Computed values

Compound & Symmetry & System & Theory & Remark & Surface energy [J/m2] & expt. \\
\hline
(110) strontium hexaboride surface & No. 221 & 14.8 Å thin film & DFT-PBEsol & - & 3.1 & - \\
(001) delta-chromium surface & - & 6.2 Å thin film & vdW-DF3-opt2 & doubtful: it includes the strain energy of another functional's geometry & 3.8 & Cr (bcc, Im-3m): mean surface energy 2.32 J/m² (best value, extrapolated to 0 K) \\
In3SbTe2 & Immm & (100) surface, 4.3 Å film & SCAN+rVV10 & doubtful: it includes the strain energy of another functional's geometry & 0.4 & - \\
Na₅InO₄ (sodium indium oxide) & No. 59 & (010)-oriented surface, 7.6 Å thin film & HISS & doubtful: it includes the strain energy of another functional's geometry & 0.8 & - \\
Yb₅Si₃ (ytterbium silicide) & No. 193 & (101̄1)-oriented surface, 4.8 Å thin film & PET-OMat-S (machine-learned potential) & - & 1.2 & - \\
(100) intermetallic Pt₈In surface & No. 139 & 12.6 Å thin film & r2SCAN+SOC & doubtful: it includes the strain energy of another functional's geometry & 2.1 & - \\
Li3Ba2TaN4 & C2/c & (001) surface, 19.2 Å film & DFT-HSE06 & - & 0.9 & - \\
Ag8Al & I4/mmm & (100) surface, 4.3 Å film & HISS & doubtful: it includes the strain energy of another functional's geometry & 1.0 & - \\
(010) PbCd₃Se₂Te₂ surface & No. 38 & 10.1 Å thin film & DFT (LDA) & doubtful: it includes the strain energy of another functional's geometry & 0.2 & - \\
Ba5Sr4Mg & P4/mmm & (101) surface, 12.9 Å film & DFT-PBEsol & - & 0.4 & - \\
Zr5Ru & C2/m & (100) surface, 15.4 Å film & DFT-HSE06 & doubtful: it includes the strain energy of another functional's geometry & 1.6 & - \\
(010) intermetallic ScAu₈Ga₂ surface & No. 2 & 9.8 Å thin film & DFT-PBEsol & - & 1.1 & - \\